formula; theory; remark; E_form [eV atom⁻¹]; experimental value
WC-type NbN; RPBE; doubtful: it includes the strain energy of another functional's geometry; -1.00; NbN (hexagonal): formation enthalpy = -56.8 kcal/mol